Computed values

[HISS] interstitial F in amorphous In-Ga-Zn oxide (In:Ga:Zn = 10:1:1), at a site where it rests at charge -1 as a fluoride ion, with F bonded to In at 2.03 Å, In at 2.08 Å, Fermi level at the conduction band minimum, against ½F2 (remark: a learned potential made the glass; not checked against measurements; one site in one model): formation energy in charge state -1 = -3.46 eV